First-principles data

| Formula | Symmetry | Functional | Remark | Theoretical band gap [eV] |
|---|---|---|---|---|
| monoclinic strontium gallium arsenide Sr₃Ga₂As₄ | C2/m, No. 12 | HSE06 | doubtful | 0.29 |